First-principles data

Calculations on ZrAuIn (F4̄3m) with PET-OMAD-S (machine-learned potential) yield a Hill shear modulus of 51.11 GPa, an E_Hill of 133.4 GPa, a single-crystal elastic constant C11 of 168.4 GPa, a single-crystal elastic constant C12 of 86.71 GPa, a single-crystal elastic constant C44 of 59.40 GPa and a νH of 0.305.
Calculations on Na₄H₂O₂BrCl (Pm) (under uniaxial strain of -1% in the [010] direction) with CAM-B3LYP yield an atomic volume of 16 Å³/atom.
With DFT-r2SCAN, we obtain for MgCdSn₂O₆ (R3) a calculated lowest direct bandgap of 2.311 eV.
Calculations on La₃ZnAl₃Si₂ (P6̄2m) with TPSS (remark: doubtful: it includes the strain energy of another functional's geometry) yield a ΔEf of -0.5 eV per atom.
With DFT-r2SCAN, we obtain for CsRbI₂ (P6̄m2) a max. Γ phonon freq. (computed cell) of 78.16 cm⁻¹.
Calculations on Ag₂GaAlO₄ (P3̄m1) with DFT-HSE06 yield a calculated band gap Eg of 2.4 eV.
Calculations on KAlSeTe (I2₁2₁2₁) (under uniaxial strain of +3.6% in the [010] direction) with DFT (LDA) yield an atomic volume of 31 Å³/atom.
Calculations on Zr₃Se₃S₂Te (P1) with rVV10 yield a bulk modulus of 33 GPa.